DFT results

Calculations on VTaO4 in R-3m with DFT-PBE yield a computed bandgap of 0.53 eV. With DFT-PBEsol, we obtain for CdIn2GeO6 in P-6m2 (P = 2.5 GPa) a V/N of 12.7 A^3/atom. Calculations on In2B3N3P2 in Cm with DFT-r2SCAN (remark: doubtful) yield a hole conductivity effective mass (directional harmonic mean) of 0.651 m_e. Calculations on Hg4SnSeTe4 in R3m (at the lattice parameters of Pb4SnSeTe4) with DFT-PBEsol yield an average nearest-neighbour interatomic distance of 2.926 Å and an average distance from the Hg site to its 6 nearest neighbors of 3.195 Å. Calculations on RuCuNi in P3m1 with PET-OMat-S (machine-learned potential) (remark: without LO-TO splitting) yield a top zone-centre optical mode of 260 cm⁻¹. With DFT-r2SCAN, we obtain for cobalt nickel silicide (Co2NiSi6) in P-3m1 (P = 8 GPa) a density of states within about 0.2 eV of the Fermi energy of 0.199 states/eV per atom. Calculations on HgZn5S4Se2 in Cm (under biaxial strain of +1.5% in the (001) plane, other dimensions fixed) with DFT-r2SCAN yield an average electron effective mass of 0.15 m_e. With DFT-PBEsol, we obtain for barium lead hafnium oxide (BaPbHf2O6) in P4/mmm (-4.5% isotropic strain within the (001) plane) a V/N of 13.2 A^3/atom. With PET-OMat-S+D3(BJ) (machine-learned potential), we obtain for ordered Mg0.5Zn1.5PbSe3 in P31m a lowest optical phonon frequency at Γ (imaginary shown as negative) of 16.78 cm⁻¹. Calculations on Ti4Al2CN in P-3m1 (P = 10 GPa) with DFT (LDA) yield a total DOS at the Fermi energy of 0.457 states/eV per atom. Calculations on ordered Ta0.5Nb0.5P in Pmm2 (strained +5.4% in shear between [001] and [010]) with DFT-PBE yield a density of states within about 0.2 eV of the Fermi energy of 0.191 states/eV per atom. With DFT-PBE, we obtain for ordered Sn0.125Si0.375Ge0.5 in Amm2 (P = 1 GPa) a lattice parameter along the a axis of 4.045 Å, a unit-cell edge length b of 8.114 Å, a c-axis lattice parameter of 11.47 Å, a mass per unit volume of 4.355 g/cm^3, an average nearest-neighbour interatomic distance of 2.445 Å and a d_min(Ge–first shell) of 2.398 Å. Calculations on dhcp aluminum (relaxed from P63/mmc) with LAK yield a computed bandgap of 0.00 eV. When Al (Fm-3m) is measured, the band gap is 0 eV (a metal, no gap). Calculations on PbTi2SiO8 in P3m1 (P = 2 GPa) with DFT-PBEsol (remark: doubtful) yield a hole conductivity effective mass (directional harmonic mean) of 2.570 m_e. Calculations on barium calcium titanium oxide (Ba2CaTi3O9) in P4/mmm with rigid-ion Morse (force field) yield a VRH shear modulus G of 89.44 GPa, a polycrystalline Young's modulus (Hill) of 227.5 GPa, a single-crystal elastic constant C11 of 240.1 GPa, a single-crystal elastic constant C12 of 135.5 GPa, a single-crystal elastic constant C13 of 127.0 GPa and a single-crystal elastic constant C33 of 237.2 GPa. With PET-OMat-S (machine-learned potential), we obtain for intermetallic YHf2Ta in Pmm2 (-1.6% isotropic strain within the (001) plane) a V/N of 22.8 A^3/atom.